Formula	System	Functional	N↑ − N↓ in the atom's Voronoi cell [electrons]
Si	Hf interstitial defect (Hf<sub>i</sub>), charge +1, spin 3/2, about Td symmetry, nucleus: Si with 4 Si at 2.32 to 2.46 Å and 1 Hf at 2.52 Å, 2.52 Å from the atom with the most spin, mean of 4 alike	PBEsol on HSE06 geometries	0.074